Q: What does r2SCAN+rVV10 give for the reaction Si-H + H2 → Si-H + H2 of one molecule with one Si-H bond in hydrogenated amorphous SiCN with 39 atomic percent hydrogen (simulated as Si36N22C28H54) (for a single site chosen for its low-energy transition state, bond length 1.49 Å, the Si under attack bound to 1 H, 2 N and 1 C and the departing H to 1 Si) (remark: not checked against measurements; the glass is a bond-switching model)?
A: The encounter complex energy relative to the infinitely separated molecule and glass is -0.11 eV.

Task: estimate the r2SCAN+rVV10 result for the reaction Si-CH3 + H2S → Si-SH + CH4 of one molecule with one Si-CH3 bond in OSG network (SiCOH) of composition Si27C18O45H54 with 1.5 silicon atoms per CH3 group (attack on Si bonded to 3 O and 1 C, cleaving one 1.83 Å bond to C that carries 3 H and 1 Si, at 111°, 111° and 111° to that bond, site chosen for low TS energy) (remark: not checked against measurements; the glass is a bond-switching model).
Answer: encounter complex energy relative to the infinitely separated molecule and glass -0.20 eV

Task: estimate the rev-vdW-DF2 on r2SCAN+rVV10 geometries result for the reaction Si-CH3 + H2 → Si-H + CH4 of one molecule with one Si-CH3 bond in amorphous Si40C44H60 (SiC:H, [H] = 42 at.%) (at a representative 1.88 Å Si–C bond, with the attacked Si coordinated by 4 C, and the leaving C by 3 H and 1 Si at 109°, 112° and 113° to that bond) (remark: not checked against measurements; the glass is a bond-switching model).
Answer: encounter complex energy relative to the infinitely separated molecule and glass 0.22 eV